Calculated properties

amorphous SiO2 with 4.1 OH/nm², band of the torsion of OH bonded to Hf (one mode per cell) at the reacting site before the step O-H* + O-Hf(OH)3* → (O)2Hf(OH)2* + H2O (earlier: HfCl4 binds at O-H and loses Cl as HCl, then H2O replaces the grafted group's Cl with OH, releasing HCl (three times)), simulation cell of 1.5 nm² by GGA-PBEsol (remark: such values missed their lab check in r2SCAN+rVV10; one small patch, and a learned potential made the glass; less sure, as it couples to atoms that were held) → ω_harm 518 cm^-1